DFT results

Task: estimate the PBEsol+D3 result for a sheet of CdCl2.
Answer: calculated band gap 3.90 eV